compound; symmetry; case; theory; remark; effective activation energy of W interstitial diffusion along the c axis at 300 °C (formation + migration) [eV]
hexagonal Al5W; P6322; 0.2 atomic percent excess tungsten; PBEsol + dilute-defect thermodynamics; "the same calculation in r2SCAN missed its lab check on diffusion in compounds; a lower path may exist; may depend on the cell's size"; 5.65